{"compound": "beta-LiAg", "space_group": "Pm-3m", "system": "structure optimized with r2SCAN", "method": "PBEsol", "G/A (ballistic) across (001) [×10¹⁵ S/m²]": 0.769, "G/A (ballistic) across (110) [×10¹⁵ S/m²]": 0.745, "G/A (ballistic) across (111) [×10¹⁵ S/m²]": 0.806}
{"compound": "PdHg", "space_group": "P213", "system": "r2SCAN structure", "method": "HSE06", "G/A (ballistic) across (001) [×10¹⁵ S/m²]": 0.573, "G/A (ballistic) across (110) [×10¹⁵ S/m²]": 0.572, "G/A (ballistic) across (111) [×10¹⁵ S/m²]": 0.574}
{"compound": "stage-1 LiC6", "system": "structure optimized with r2SCAN", "method": "r2SCAN", "G/A (ballistic) across (0001) [×10¹⁵ S/m²]": 0.313, "G/A (ballistic) across (10-10) [×10¹⁵ S/m²]": 0.712, "G/A (ballistic) across (11-20) [×10¹⁵ S/m²]": 0.704, "G/A (ballistic) across (10-11) [×10¹⁵ S/m²]": 0.542}
{"compound": "TiAs2", "space_group": "Pnnm", "system": "structure optimized with r2SCAN, axes chosen so that b > a > c", "method": "LAK", "G/A (ballistic) across (001) [×10¹⁵ S/m²]": 0.120, "G/A (ballistic) across (100) [×10¹⁵ S/m²]": 0.0796, "G/A (ballistic) across (010) [×10¹⁵ S/m²]": 0.153, "G/A (ballistic) across (110) [×10¹⁵ S/m²]": 0.108, "G/A (ballistic) across (101) [×10¹⁵ S/m²]": 0.119, "G/A (ballistic) across (011) [×10¹⁵ S/m²]": 0.124}
{"compound": "YNiP", "space_group": "P63/mmc", "system": "structure optimized with r2SCAN", "method": "r²SCAN with spin–orbit coupling", "G/A (ballistic) across (0001) [×10¹⁵ S/m²]": 0.364, "G/A (ballistic) across (10-10) [×10¹⁵ S/m²]": 0.487, "G/A (ballistic) across (11-20) [×10¹⁵ S/m²]": 0.484, "G/A (ballistic) across (10-11) [×10¹⁵ S/m²]": 0.483}
{"compound": "ε-AuSn2", "system": "r2SCAN-optimized geometry with lattice parameters a < b < c", "method": "LAK", "G/A (ballistic) across (001) [×10¹⁵ S/m²]": 0.214, "G/A (ballistic) across (100) [×10¹⁵ S/m²]": 0.271, "G/A (ballistic) across (010) [×10¹⁵ S/m²]": 0.265, "G/A (ballistic) across (110) [×10¹⁵ S/m²]": 0.271, "G/A (ballistic) across (101) [×10¹⁵ S/m²]": 0.264, "G/A (ballistic) across (011) [×10¹⁵ S/m²]": 0.254}
{"compound": "La2Ir3Ge5", "space_group": "Ibam", "system": "structure optimized with r2SCAN, axes chosen so that b > a > c", "method": "HSE06", "G/A (ballistic) across (001) [×10¹⁵ S/m²]": 0.228, "G/A (ballistic) across (100) [×10¹⁵ S/m²]": 0.199, "G/A (ballistic) across (010) [×10¹⁵ S/m²]": 0.219, "G/A (ballistic) across (110) [×10¹⁵ S/m²]": 0.221, "G/A (ballistic) across (101) [×10¹⁵ S/m²]": 0.221, "G/A (ballistic) across (011) [×10¹⁵ S/m²]": 0.234}
{"compound": "alpha-HfSb2", "system": "structure optimized with r2SCAN, axes chosen so that b > a > c", "method": "PBEsol", "G/A (ballistic) across (001) [×10¹⁵ S/m²]": 0.101, "G/A (ballistic) across (100) [×10¹⁵ S/m²]": 0.0682, "G/A (ballistic) across (010) [×10¹⁵ S/m²]": 0.117, "G/A (ballistic) across (110) [×10¹⁵ S/m²]": 0.0860, "G/A (ballistic) across (101) [×10¹⁵ S/m²]": 0.0984, "G/A (ballistic) across (011) [×10¹⁵ S/m²]": 0.103}